First-principles data

When Zr2NiGa3 [Cm] is calculated with r²SCAN (remark: metallic, and in good metals electrons carry most of the heat), the electronic thermal conductivity from the Wiedemann–Franz law at room temperature is 18 W/(m K), the K/G is 1.76, the longitudinal sound velocity is 5.58 km s⁻¹, the transverse acoustic velocity is 3.17 km s⁻¹, the Debye velocity is 3.53 km s⁻¹, the Debye temperature is 412 K and the minimal lattice thermal conductivity (k_min) is 1.0 W/(m K). We ran r²SCAN on Y2Ir3Si [R-3m] (remark: metallic, and in good metals electrons carry most of the heat) and found that its electronic thermal conductivity from the Wiedemann–Franz law at room temperature is 21 W/(m K), its K/G is 2.47, its longitudinal sound velocity is 4.81 km s⁻¹, its transverse acoustic velocity is 2.46 km s⁻¹, its Debye velocity is 2.76 km s⁻¹, its Debye temperature is 317 K and its minimal lattice thermal conductivity (k_min) is 0.81 W/(m K). We ran r²SCAN on ZrAgZn [P-6m2] (remark: metallic, and in good metals electrons carry most of the heat) and found that its Wiedemann–Franz estimate of the electron thermal conductivity in PBEsol at room temperature is 20 W/(m K), its K/G is 2.62, its longitudinal sound velocity is 4.49 km s⁻¹, its transverse acoustic velocity is 2.26 km s⁻¹, its Debye velocity is 2.53 km s⁻¹, its Debye temperature is 289 K and its minimal lattice thermal conductivity (k_min) is 0.74 W/(m K). We ran r²SCAN on Ag3GeS4 [I-42m] (remark: metallic, and in good metals electrons carry most of the heat) and found that its electronic thermal conductivity from the Wiedemann–Franz law at room temperature is 4.1 W/(m K), its K/G is 4.62, its longitudinal sound velocity is 4.07 km s⁻¹, its transverse acoustic velocity is 1.67 km s⁻¹, its Debye velocity is 1.89 km s⁻¹, its Debye temperature is 199 K and its minimal lattice thermal conductivity (k_min) is 0.52 W/(m K). We ran r²SCAN on W6AlSi [Pm-3] (remark: metallic, and in good metals electrons carry most of the heat) and found that its electronic thermal conductivity from the Wiedemann–Franz law at room temperature is 37 W/(m K), its K/G is 1.79, its longitudinal sound velocity is 5.57 km s⁻¹, its transverse acoustic velocity is 3.15 km s⁻¹, its Debye velocity is 3.50 km s⁻¹, its Debye temperature is 422 K and its minimal lattice thermal conductivity (k_min) is 1.1 W/(m K). When CoB [Cmcm] is calculated with r²SCAN (remark: metallic, and in good metals electrons carry most of the heat), the electronic thermal conductivity from the Wiedemann–Franz law at room temperature is 53 W/(m K), the K/G is 1.84, the longitudinal sound velocity is 8.27 km s⁻¹, the transverse acoustic velocity is 4.64 km s⁻¹, the Debye velocity is 5.16 km s⁻¹, the Debye temperature is 780 K and the minimal lattice thermal conductivity (k_min) is 2.5 W/(m K). In the lab, CoB (Pnma) shows a Debye temperature of 696 K (calorimetric, low-temperature specific heat). We ran r²SCAN on ScNiRhSi3 [I4/mmm] (remark: metallic, and in good metals electrons carry most of the heat) and found that its electronic thermal conductivity from the Wiedemann–Franz law at room temperature is 19 W/(m K), its K/G is 1.77, its longitudinal sound velocity is 7.20 km s⁻¹, its transverse acoustic velocity is 4.09 km s⁻¹, its Debye velocity is 4.54 km s⁻¹, its Debye temperature is 550 K and its minimal lattice thermal conductivity (k_min) is 1.4 W/(m K). When BaPdZnGa [R3m] is calculated with r²SCAN (remark: metallic, and in good metals electrons carry most of the heat), the electronic thermal conductivity from the Wiedemann–Franz law at room temperature is 20 W/(m K), the K/G is 2.75, the longitudinal sound velocity is 3.55 km s⁻¹, the transverse acoustic velocity is 1.76 km s⁻¹, the Debye velocity is 1.97 km s⁻¹, the Debye temperature is 202 K and the minimal lattice thermal conductivity (k_min) is 0.46 W/(m K).